C (Fd-3m), (111) surface, 4.1 Å film, hydrogen-capped; PBE (remark: doubtful); calculated lowest direct bandgap 4.449 eV; vs lab value: bulk C (diamond, Fd-3m): smallest direct gap = 7.4 eV (300 K)
orthorhombic Na2MgCl4 (Pbam); HSE06@PBE; calculated lowest direct bandgap 6.411 eV
(110)-oriented tetragonal BaWO4 surface (I41/amd), 11.3 Å thick film; HSE06@PBE; calculated lowest direct bandgap 6.025 eV
(11-20)-oriented rhombohedral ScAlO3 surface (R3c), 10.2 Å thick film; PBE; calculated lowest direct bandgap 3.924 eV